Calculations on the (001) surface plane of CoNi2Se4 [C2/m] (5.3 Å thick film) with BEEF-vdW yield a vacuum work function of 5.41 eV.